Task: estimate the PBE0 result for berndtite (SnS₂) [#164] (shear strain of +5.4% between the [11̄00] and [0001] directions).
Answer: calculated smallest direct gap 3.388 eV
Measurements on unstrained SnS2 (CdI2 type (C6), P-3m1) find a smallest direct gap of 2.88 eV (direct transition, optical absorption).

Q: What does GGA-PBEsol give for an ultrathin sheet of Si₃C₅ (isotropic in-plane strain of -0.8%)?
A: The calculated smallest direct gap is 0.919 eV.

Task: estimate the mBJ result for NbTaAg₂O₆ [#148].
Answer: calculated smallest direct gap 1.688 eV

Q: What does r2SCANh give for AgNaClI [#160] (at a pressure of 2 GPa)?
A: The calculated smallest direct gap is 3.201 eV.